Computed values

Task: estimate the r2SCAN+rVV10 result for (001) surface of hydroxylated monoclinic ZrO2, 7.5 bridging OH groups per nm², following adsorption of 1.9 HF per nm² (1.07 nm² supercell) (remark: from a provisional projection).
Answer: mean F-Zr ICOHP (added F bonded to 1 Zr) -5.39 eV and mean F-Zr bond order ICOBI (added F bonded to 1 Zr) 0.65